{"formula": "orthorhombic CdCu2GeTe2Se2", "sg": "Fmm2", "case": "Va_Cd, in the growth environment that most promotes this defect", "xc": "r2SCAN+rVV10 with HSE06 band edges", "charge-state 0 formation energy (EF at the VB maximum) [eV]": 1.20, "charge-state -1 formation energy (EF at the VB maximum) [eV]": 1.23, "charge-state -2 formation energy (EF at the VB maximum) [eV]": 1.35}
{"formula": "SrSn2Cl6·5H2O", "sg": "C2/c", "case": "Sn on Sr's site, in equilibrium with the phases into which the crystal would decompose", "xc": "r2SCAN+rVV10 with HSE06 band edges", "remark": "further charges may be stable", "charge-state 0 formation energy (EF at the VB maximum) [eV]": 0.52}
{"formula": "Ta2Pt3Se8", "sg": "Pbam", "case": "V on Ta's site, in the growth that favours it most", "xc": "r2SCAN with HSE06 band edges", "charge-state 0 formation energy (EF at the VB maximum) [eV]": 0.41, "charge-state -1 formation energy (EF at the VB maximum) [eV]": 1.42}
{"formula": "tetragonal AlIn3Sb4", "sg": "I-42m", "case": "In_Al, in the growth environment that most promotes this defect", "xc": "r2SCAN+rVV10 with HSE06 band edges", "charge-state 0 formation energy (EF at the VB maximum) [eV]": 0.01}
{"formula": "monoclinic YLiKF5", "sg": "P2_1/c", "case": "Ba_K, in the growth environment that most promotes this defect", "xc": "r2SCAN with HSE06 band edges", "charge-state +1 formation energy (EF at the VB maximum) [eV]": -7.04, "charge-state 0 formation energy (EF at the VB maximum) [eV]": 1.67, "charge-state -1 formation energy (EF at the VB maximum) [eV]": 10.92}
{"formula": "rhombohedral AlCdSbS", "sg": "R3m", "case": "Al_Cd, in the growth environment that most promotes this defect", "xc": "r2SCAN+rVV10 with HSE06 band edges", "charge-state +1 formation energy (EF at the VB maximum) [eV]": -0.17, "charge-state 0 formation energy (EF at the VB maximum) [eV]": 0.85}
{"formula": "hexagonal Ta6Sr3Si4O26", "sg": "P-62m", "case": "Si_Ta, in the growth environment that most promotes this defect", "xc": "r2SCAN with HSE06 band edges", "remark": "further charges may be stable", "charge-state 0 formation energy (EF at the VB maximum) [eV]": 2.01, "charge-state -1 formation energy (EF at the VB maximum) [eV]": 3.62}
{"formula": "tetragonal AlInSb2", "sg": "I-42d", "case": "Sn_In, in the growth environment that most promotes this defect", "xc": "r2SCAN+rVV10 with HSE06 band edges", "remark": "further charges may be stable", "charge-state +1 formation energy (EF at the VB maximum) [eV]": -0.25, "charge-state -1 formation energy (EF at the VB maximum) [eV]": 2.21}
{"formula": "orthorhombic Na2LuMoO8P", "sg": "Ibca", "case": "Va_O, 16f site at (0.24, 0.01, 0.57), most favorable growth conditions for the defect", "xc": "r2SCAN with HSE06 band edges", "remark": "further charges may be stable", "charge-state +2 formation energy (EF at the VB maximum) [eV]": -5.35, "charge-state 0 formation energy (EF at the VB maximum) [eV]": 1.82}
{"formula": "ZnSnF6", "sg": "R-3", "case": "interstitial Zn, in the growth that favours it most", "xc": "r2SCAN with HSE06 band edges", "remark": "further charges may be stable", "charge-state +2 formation energy (EF at the VB maximum) [eV]": -7.29, "charge-state +1 formation energy (EF at the VB maximum) [eV]": -2.41, "charge-state 0 formation energy (EF at the VB maximum) [eV]": 2.27}
{"formula": "monoclinic Y2O4", "sg": "C2/m", "case": "Va_Y, host decomposition products as atomic reservoirs", "xc": "r2SCAN with HSE06 band edges", "remark": "further charges may be stable", "charge-state -2 formation energy (EF at the VB maximum) [eV]": 6.72, "charge-state -3 formation energy (EF at the VB maximum) [eV]": 9.10}
{"formula": "Mg2CdS3", "sg": "Fdd2", "case": "interstitial S, in the growth that favours it most", "xc": "r2SCAN with HSE06 band edges", "charge-state +4 formation energy (EF at the VB maximum) [eV]": 0.50, "charge-state +3 formation energy (EF at the VB maximum) [eV]": 0.41, "charge-state +2 formation energy (EF at the VB maximum) [eV]": 0.29, "charge-state +1 formation energy (EF at the VB maximum) [eV]": 0.76, "charge-state 0 formation energy (EF at the VB maximum) [eV]": 1.41, "charge-state -2 formation energy (EF at the VB maximum) [eV]": 8.04}
{"formula": "wolframite-type VInO4", "sg": "P2/c", "case": "H_i, in the growth environment that most promotes this defect", "xc": "r2SCAN with HSE06 band edges", "charge-state +1 formation energy (EF at the VB maximum) [eV]": -2.10, "charge-state 0 formation energy (EF at the VB maximum) [eV]": 0.29}
{"formula": "cubic Bi4Au3La3", "sg": "I-43d", "case": "La_Au, in the growth environment that most promotes this defect", "xc": "r2SCAN+rVV10 with HSE06 band edges", "charge-state +2 formation energy (EF at the VB maximum) [eV]": 3.47, "charge-state +1 formation energy (EF at the VB maximum) [eV]": 4.12, "charge-state 0 formation energy (EF at the VB maximum) [eV]": 4.88}
{"formula": "triclinic SnZnCu2SeS3", "sg": "P1", "case": "Sb_Sn, in the growth environment that most promotes this defect", "xc": "r2SCAN with HSE06 band edges", "charge-state +1 formation energy (EF at the VB maximum) [eV]": 0.35, "charge-state 0 formation energy (EF at the VB maximum) [eV]": 0.97, "charge-state -1 formation energy (EF at the VB maximum) [eV]": 2.02}
{"formula": "trigonal MgSr2BaSi2O8", "sg": "P-3m1", "case": "Al_Si, in the growth environment that most promotes this defect", "xc": "r2SCAN with HSE06 band edges", "charge-state +2 formation energy (EF at the VB maximum) [eV]": 1.69, "charge-state +1 formation energy (EF at the VB maximum) [eV]": 1.66, "charge-state 0 formation energy (EF at the VB maximum) [eV]": 1.74, "charge-state -1 formation energy (EF at the VB maximum) [eV]": 2.91}